r²SCAN on HSE06 geometries run on Si-I, tantalum substitutional, charge -1, spin 1, about Td symmetry, nucleus: Si with 4 Si at 2.36 Å, 8.05 Å from the atom with the most spin, mean of 24 alike finished: site spin magnetisation (Voronoi-cell integration) = 0.002 electrons
HSE06 run on 4H-SiC, vacancy–fluorine complex (V_Si–F_i), 4H polytype, charge -2, spin 1/2, on the quasi-cubic site of Si, about Cs symmetry, nucleus: Si with 4 C at 1.86 to 1.89 Å, 4.55 Å from the atom with the most spin, mean of 2 alike finished: site spin magnetisation (Voronoi-cell integration) = 0.007 electrons, l = 1 component of the spin population in the atom's PAW sphere = 0.004 electrons, d contribution to the site's PAW-sphere spin magnetisation = 0.001 electrons
PBEsol on HSE06 geometries run on monoclinic HfO2, interstitial gold, charge 0, spin 1/2, about C1 symmetry, nucleus: Hf with 7 O at 2.03 to 2.29 Å, 4.39 Å from the atom with the most spin (remark: this charge is never the stable one) finished: site spin magnetisation (Voronoi-cell integration) = 0.015 electrons
HSE06 run on low quartz (SiO2), iron substitutional on silicon, charge -1, spin 5/2, about C2 symmetry, nucleus: Fe with 4 O at 1.83 to 1.84 Å, part of the defect and with the most spin finished: site spin magnetisation (Voronoi-cell integration) = 4.256 electrons, site-projected net spin of s character (PAW sphere) = 0.012 electrons, l = 1 component of the spin population in the atom's PAW sphere = 0.068 electrons, d contribution to the site's PAW-sphere spin magnetisation = 4.121 electrons